Computed values

NaInSe2 in R-3m, (11-20) surface, 4.0 Å film | DFT (PBEsol) | average nearest-neighbor distance: 2.670 Å | film thickness measured between the outermost atomic centers: 2.493 Å | shortest interatomic distance: 2.599 Å
HfZrSi4 in Pmma, (100) surface, 7.3 Å film | DFT (PBE) | average nearest-neighbor distance: 2.528 Å | film thickness measured between the outermost atomic centers: 5.757 Å | shortest interatomic distance: 2.391 Å
rhombohedral calcium nitride fluoride in R-3m, no. 166, (11-20) surface plane, 7.1 Å film | DFT (PBE) | average nearest-neighbor distance: 2.293 Å | film thickness measured between the outermost atomic centers: 5.105 Å | shortest interatomic distance: 2.265 Å
orthorhombic PdPtSi2 in Pmn2_1, no. 31, (100) surface plane, 3.6 Å film | DFT (PBE) | average nearest-neighbor distance: 2.431 Å | film thickness measured between the outermost atomic centers: 2.551 Å | shortest interatomic distance: 2.431 Å
TaMoN2 in P-3m1, (10-10) surface, 7.4 Å film | DFT (LDA) | average nearest-neighbor distance: 2.110 Å | film thickness measured between the outermost atomic centers: 6.179 Å | shortest interatomic distance: 2.076 Å
beta-cobalt metal, (001) surface plane, 8.7 Å film | DFT (PBEsol) | average nearest-neighbor distance: 2.418 Å | film thickness measured between the outermost atomic centers: 6.843 Å | shortest interatomic distance: 2.409 Å
fcc metallic rhodium, (111) surface plane, 8.8 Å film | DFT (r2SCAN) | average nearest-neighbor distance: 2.661 Å | film thickness measured between the outermost atomic centers: 6.485 Å | shortest interatomic distance: 2.657 Å
wurtzite BP in P63mc, (10-10) surface, 5.5 Å film | DFT (PBEsol) | average nearest-neighbor distance: 1.875 Å | film thickness measured between the outermost atomic centers: 3.735 Å | shortest interatomic distance: 1.836 Å
tetragonal ordered Al0.5In0.5 in P4/mmm, no. 123, (101) surface plane, 12.9 Å film | DFT (PBE) | average nearest-neighbor distance: 2.971 Å | film thickness measured between the outermost atomic centers: 10.74 Å | shortest interatomic distance: 2.815 Å
rhombohedral InSbSeTe2 in R3m, no. 160, freestanding sheet, 2 layers | PBE+D3(BJ) | average nearest-neighbor distance: 2.917 Å | z_max − z_min of the atomic positions: 16.34 Å | mean layer spacing: 9.400 Å
IrCo2Al in Immm, (010) surface, 4.1 Å film | DFT (PBEsol) | average nearest-neighbor distance: 2.418 Å | film thickness measured between the outermost atomic centers: 2.686 Å | shortest interatomic distance: 2.324 Å
monoclinic GaInO3 in C2/m, no. 12, (100) surface plane, 12.9 Å film | DFT (PBE) | average nearest-neighbor distance: 1.930 Å | film thickness measured between the outermost atomic centers: 10.80 Å | shortest interatomic distance: 1.843 Å